Calculated properties

Ga2PSb (space group R3m) | DFT (PBE) | total density of states (TDOS) at EF 0.021 states/eV per atom